Simulation summary

Hg2AsBr (P3m1), constrained to the Hg2AsCl lattice
functional: DFT-PBE
calculated energy band gap: 0.00 eV